Within r²SCAN+rVV10, C8H8Cl2O4S (P-1) is found to have a C24 of -8.4 GPa, a C25 of -0.6 GPa, a C26 of -2.2 GPa, a C34 of -3.5 GPa, a C35 of -1.2 GPa and a C36 of 0.2 GPa. Within r²SCAN, CaNi2Ga (R-3m) is found to have a ρ × λ (worst axis) of 34.4 ×10⁻¹⁶ Ω m². Rb2K2CdAs2 (R-3m) was studied in r²SCAN+rVV10, where its ΔHf equals -0.5 eV atom⁻¹. ScVAs (Pnma) was studied in r²SCAN, where its mean Bader atomic volume of scandium equals 11.3 Å^3, its mean Bader atomic volume of vanadium equals 14.3 Å^3 and its mean Bader atomic volume of arsenic equals 24.2 Å^3. Within r²SCAN, Sr2Rh3Ge (R-3m) is found to have a shortest Rh–Ge distance of 2.62 angstrom and a shortest Sr–Rh distance of 3.00 angstrom. NbMnRu2 (Fm-3m) was studied in r²SCAN, where its real part of the dielectric constant at a wavelength of 633 nm equals 13 and its imaginary part of the dielectric function at 633 nm equals 30. BaCa2MnCl8 (P2/m) was studied in r²SCAN+U+rVV10, where its valence-band effective DOS at 300 K equals 1.2e+20 cm^-3, its valence-band separation Ev1 − Ev2 within the VBM spin channel equals 0.16 eV and its separation of the valence-band edges of the two spin channels equals 0.60 eV. Mg5AgAl (C2/c) was studied in r²SCAN, where its average net Bader charge per Mg atom equals 1.13 e, its average net Bader charge per Ag atom equals -3.04 e and its average net Bader charge per Al atom equals -2.45 e. Within r²SCAN, LaRuPdGe2 (I-4m2) is found to have a principal component of the electric field gradient at the lanthanum site of -5.61 ×10²¹ V/m², a ηQ(La) of 0.00, a magnitude of CQ(La) of 27.9 MHz, a highest La NQR frequency of 5.99 MHz, a principal component of the electric field gradient at the ruthenium site of -5.36 ×10²¹ V/m² and a ηQ(Ru) of 0.00. ZrV2B6 (P6/mmm) was studied in r²SCAN, where its ΔHf equals -0.8 eV atom⁻¹. LaAgSi (P6_3/mmc) was studied in r²SCAN, where its mean Bader atomic volume of lanthanum equals 22.7 Å^3, its mean Bader atomic volume of silver equals 22.9 Å^3 and its mean Bader atomic volume of silicon equals 25.4 Å^3. SrAg2GaS4 (I-42m) was studied in r²SCAN, where its ΔHf equals -0.9 eV atom⁻¹. Within r²SCAN, Ca6Mg5Ag (Cmmm) is found to have an Ag 4d orbital occupancy per atom of 9.9 and a DOS-weighted average of E − EF over occupied Ag 4d states of -4.68 eV. Within r²SCAN+rVV10, Sb(SO4)F3 (P212121) is found to have a ΔHf of -1.8 eV atom⁻¹. AcZnAl3 (I4mm) was studied in r²SCAN, where its interband part of Im ε(ω) at a photon energy of 3 eV equals 23 and its interband part of Im ε(ω) at a photon energy of 5 eV equals 4.7. K4TlI5 (I4/m) was studied in r²SCAN+rVV10 shifted to the HSE06 gap, where its ordinary refractive index at 589 nm equals 1.91 and its refractive index at 589 nm for light polarized along c equals 1.95. Within HSE, CaIn2S4 (calcium indium sulfide) (Cccm) is found to have a calculated minimum direct band gap of 3.22 eV and a calculated band gap with SOC of 3.11 eV. Measurements on CaIn2S4 (Fd-3m) find an optical gap of 2.03 eV (powder, direct, hydrothermal microspheres, UV-Vis DRS Tauc plot) and a band gap of 1.98 eV. Within r²SCAN, MgIrCuSn (F-43m) is found to have a cell volume per atom of 16 Å^3/atom. Cs2Zn5(HPO4)6·4H2O (P-1) was studied in r²SCAN+rVV10 shifted to the HSE06 gap, where its refractive index at 589 nm nearly parallel to a* equals 1.55, its refractive index at 589 nm in a direction 24° from the b axis equals 1.55 and its refractive index at 589 nm for light polarized along c equals 1.57. Sr2IrPdN (P4/mmm) was studied in r²SCAN, where its ρ × λ (worst axis) equals 117 ×10⁻¹⁶ Ω m². Within r²SCAN+rVV10, Y4SnSb2Se (P2/m) is found to have a shear modulus of 39.2 GPa, an E-modulus of 98.2 GPa, a Poisson's ratio (μ) of 0.25, a density of 5.85 g/cm3, a bulk modulus −V(∂P/∂V) of 65.7 GPa and a universal anisotropy index A^U of 1.2. Within r²SCAN, NaLiReF6 (P-31c) is found to have an E_hull of 11 meV per atom, an energy of cohesion of 4.44 eV atom⁻¹, a density of 4.78 g/cm3 and a ΔHf (incl. SOC) of -2.714 eV atom⁻¹. Within r²SCAN, Mg2NiCu5 (P4/mmm) is found to have a Ni 3d orbital occupancy per atom of 9.1, a DOS-weighted average of E − EF over occupied Ni 3d states of -1.39 eV, a Cu 3d orbital occupancy per atom of 9.8 and a DOS-weighted average of E − EF over occupied Cu 3d states of -3.13 eV. Within r²SCAN+rVV10, SrLaAgS3 (Pnma) is found to have a cell volume per atom of 25 Å^3/atom.